## Th<sub>2</sub>GeTe (R-3m, #166)
DFT-r2SCAN results
phonon-limited resistivity at 300 K: 29.1 μΩ cm